Within HSE12, orthorhombic YNi4Sn (Cmmm, #65) is found to have a computed band gap of 0.0 eV.